First-principles data

## UPTe (space group I4/mmm), (100) facet, slab thickness = 4.0 Å
HSE06 results
density of electronic states g(E) within roughly 0.2 eV on either side of the Fermi level: 0.199 states/eV per atom
spin polarization near the Fermi level: 66.90 %
maximum site-projected spin moment: 2.219 μ_B

## Ni7GaP2 (space group I4/mmm), (100) facet, slab thickness = 5.4 Å
optPBE-vdW results
density of electronic states g(E) within roughly 0.2 eV on either side of the Fermi level: 0.605 states/eV per atom

## Co4Pt4Ni (space group I4/mmm)
vdW-DF-C09 results
density of electronic states g(E) within roughly 0.2 eV on either side of the Fermi level: 0.982 states/eV per atom
spin polarization near the Fermi level: -39.90 %
maximum site-projected spin moment: 1.758 μ_B

## Mg3Si2 (space group P4_32_12), (100) facet, slab thickness = 10.4 Å
MS-PBEl results
density of electronic states g(E) within roughly 0.2 eV on either side of the Fermi level: 0.213 states/eV per atom